Calculated properties

Compound  Space group  Method  Cell volume per atom [Å^3/atom]
Sr4Ti2MoRuO12  I4/mmm  HSE06  12.0